Computed values

## CaIrZn [C2/m]
DFT-r2SCAN results
Re εr at 633 nm wavelength: 7.1
ε2 at 633 nm: 20

## W2Ru5ZnB2 [P4/mbm]
DFT-r2SCAN results
Re εr at 633 nm wavelength: 8.9
ε2 at 633 nm: 27

## Sc2PtGe2 [P4/mbm]
DFT-r2SCAN results
Re εr at 633 nm wavelength: 9.2
ε2 at 633 nm: 15

## Zr2Cr4Si5 [Ibam]
DFT-r2SCAN results
Re εr at 633 nm wavelength: 5.1
ε2 at 633 nm: 22

## Hf2RhCu [P4/mmm]
DFT-r2SCAN results
Re εr at 633 nm wavelength: -6.6
ε2 at 633 nm: 14

## PrAs [P4/mmm]
r2SCAN+rVV10 results
Re εr at 633 nm wavelength: 8.0
ε2 at 633 nm: 13

## Ta3WMn2 [P4/mmm]
DFT-r2SCAN results
Re εr at 633 nm wavelength: 8.1
ε2 at 633 nm: 31

## CaPd2Sn [R-3m]
DFT-r2SCAN results
Re εr at 633 nm wavelength: -3.4
ε2 at 633 nm: 4.2

## Ca2YRh4Sb3 [P-4m2]
DFT-r2SCAN results
Re εr at 633 nm wavelength: 1.5
ε2 at 633 nm: 12

## LaMgRh2 [P4/mmm]
DFT-r2SCAN results
Re εr at 633 nm wavelength: 5.7
ε2 at 633 nm: 27

## Ca2As [Fm-3m]
r2SCAN+rVV10 results
Re εr at 633 nm wavelength: 3.6
ε2 at 633 nm: 3.9

## TiNiRhGe [I-4m2]
DFT-r2SCAN results
Re εr at 633 nm wavelength: 11
ε2 at 633 nm: 25

## Sr2Au3Sn4Bi [P-4m2]
DFT-r2SCAN results
Re εr at 633 nm wavelength: -1.7
ε2 at 633 nm: 23

## Fe2HfSb [Fm-3m]
DFT-r2SCAN results
Re εr at 633 nm wavelength: 11
ε2 at 633 nm: 14

## Sc8CTe3S3 [R-3m]
DFT-r2SCAN results
Re εr at 633 nm wavelength: 1.8
ε2 at 633 nm: 8.2

## Mg4Ni5Sn6 [R3m]
DFT-r2SCAN results
Re εr at 633 nm wavelength: -3.3
ε2 at 633 nm: 13

## WMo2Fe [Cmmm]
DFT-r2SCAN results
Re εr at 633 nm wavelength: -2.1
ε2 at 633 nm: 29

## NaSn2Sb2 [R-3m]
r2SCAN+rVV10 results
Re εr at 633 nm wavelength: 14
ε2 at 633 nm: 19

## Sr2GaSnAs [P21/m]
r2SCAN+rVV10 results
Re εr at 633 nm wavelength: 7.2
ε2 at 633 nm: 9.9

## Pt2AlSi [P4mm]
DFT-r2SCAN results
Re εr at 633 nm wavelength: 4.7
ε2 at 633 nm: 13

## Ta5Nb4W [P4/mmm]
DFT-r2SCAN results
Re εr at 633 nm wavelength: -2.5
ε2 at 633 nm: 13

## CeIr2B2C [I4/mmm]
DFT-r2SCAN results
Re εr at 633 nm wavelength: 1.9
ε2 at 633 nm: 22

## CuAlSe2 [R3m]
DFT-r2SCAN results
Re εr at 633 nm wavelength: 9.4
ε2 at 633 nm: 2.2

## Sc6Si2Te3Se [C2/m]
DFT-r2SCAN results
Re εr at 633 nm wavelength: 4.3
ε2 at 633 nm: 12

## ZrFe4Zn [F-43m]
DFT-r2SCAN results
Re εr at 633 nm wavelength: -0.32
ε2 at 633 nm: 21

## VRh8 [I4/mmm]
DFT-r2SCAN results
Re εr at 633 nm wavelength: -35
ε2 at 633 nm: 40

## Y2IrSn4 [Amm2]
DFT-r2SCAN results
Re εr at 633 nm wavelength: 6.7
ε2 at 633 nm: 20

## PbTh2N2 [I4/mmm]
DFT-r2SCAN results
Re εr at 633 nm wavelength: 6.2
ε2 at 633 nm: 1.2

## LaY2Sn7 [Cmmm]
DFT-r2SCAN results
Re εr at 633 nm wavelength: -10
ε2 at 633 nm: 25

## NbRhGa [P-62m]
DFT-r2SCAN results
Re εr at 633 nm wavelength: 10
ε2 at 633 nm: 33

## SrAu4Si [Cmcm]
DFT-r2SCAN results
Re εr at 633 nm wavelength: -12
ε2 at 633 nm: 15

## La8IrIn2 [C2/m]
DFT-r2SCAN results
Re εr at 633 nm wavelength: -4.9
ε2 at 633 nm: 24